Na<sub>3</sub>AgS<sub>2</sub> (Ibam) (under biaxial strain of -0.5% in the (001) plane) was studied in RPBE, where its hole conductivity effective mass (directional harmonic mean) equals 1.528 mₑ, its strain energy E<sub>s</sub> equals 0.182 meV per atom and its mean in-plane normal stress in the tension-positive convention equals -0.238 GPa.